Simulation summary

harmonic transition-state theory on optB88-vdW//rev-vdW-DF2 gives the reaction Ru(tmm)(CO)3* → Ru(tmm)(CO)2* + CO* on Ru(0001) precovered with 7.5 H per nm² (1.59 nm² cell, tmm: trimethylenemethane) (remark: the same calculation in rev-vdW-DF2 missed its lab check on clean surfaces' barriers; an adsorbed state may be short-lived; no saddle, as the path falls straight to the products; may be too fast, as any rise to the separated fragments isn't counted) a log10 of the forward rate constant in s⁻¹ (200 °C) of 12.3, a log10 of the forward rate constant in s⁻¹ (300 °C) of 12.4 and a log10 of the forward rate constant in s⁻¹ (400 °C) of 12.4.